Simulation summary

formula  system  theory  remark  forward-switching intrinsic Ec, from the steepest gradient of the energy–polarization path [MV/cm]  intrinsic coercive field from max. dE/dP along the path, backward switching [MV/cm]
polar orthorhombic (Pca21) Hf0.5Zr0.5O2 with Ce on 9.38% of the cation sites  stress-free, one quasi-random Zr15Hf14Ce3O64 cell, uniform polarization reversal with the polar and spacer layers swapping roles  r2SCAN+rVV10  this method missed its lab check; another path to the same state is lower; real films switch at far lower fields  14.3  14.3
Be-substituted wurtzite Zn0.67Mg0.33O (8.33% cation-site substitution)  stress-free, one quasi-random Zn28Mg16Be4O48 cell, uniform polarization reversal through the layered hexagonal structure  r2SCAN+rVV10  this method missed its lab check; real films switch at far lower fields  13.8  14.3
cation-codoped polar orthorhombic HfO2 containing Al (3.12% of cation sites) and Nb (3.12% of cation sites)  stress-free, one quasi-random Hf30AlNbO64 cell, uniform polarization reversal with the polar and spacer layers swapping roles  r²SCAN  the same calculation in r2SCAN+rVV10 missed its lab check; real films switch at far lower fields  16.6  16.3
wurtzite Al0.67Sc0.33N with Si on 12.5% of the cation sites and compensating vacancies on 4.17% of the cation sites  stress-free, one quasi-random Al24Sc16Si6N48 cell, uniform polarization reversal through the layered hexagonal structure  DFT-LDA  the same calculation in r2SCAN+rVV10 missed its lab check; real films switch at far lower fields  12.3  12.3
wurtzite Al0.67Sc0.33N with Mg on 8.33% of the cation sites and O on 8.33% of the anion sites  stress-free, one quasi-random Al28Sc16Mg4N44O4 cell, uniform polarization reversal through the layered hexagonal structure  r²SCAN  the same calculation in r2SCAN+rVV10 missed its lab check; real films switch at far lower fields  11.2  11.7
polar orthorhombic (Pca21) Hf0.5Zr0.5O2 with Gd on 6.25% of the cation sites and compensating vacancies on 1.56% of the O sites  (111) film at -3% biaxial strain, one quasi-random Hf15Zr15Gd2O63 cell, uniform polarization reversal with oxygen crossing the cation planes, through Pbcm  DFT-LDA  the same calculation in r2SCAN+rVV10 missed its lab check; real films switch at far lower fields  13.3  13.5
polar Pca2₁ ZrO2 containing Y on 6.25% of cation sites together with compensating O-site vacancies on 1.56% of O sites  (001) film at -1% biaxial strain, one quasi-random Zr30Y2O63 cell, uniform polarization reversal with the polar and spacer layers swapping roles  GGA-PBEsol  the same calculation in r2SCAN+rVV10 missed its lab check; real films switch at far lower fields  7.3  5.0
Hf0.5Zr0.5O2 in the polar orthorhombic Pca2_1 structure with Y replacing 3.12% and Gd replacing 3.12% of the cations, charge-balanced by vacancies on 1.56% of the O sites  stress-free, one quasi-random Hf15Zr15YGdO63 cell, uniform polarization reversal with the polar and spacer layers swapping roles  DFT-LDA  the same calculation in r2SCAN+rVV10 missed its lab check; real films switch at far lower fields  9.7  7.5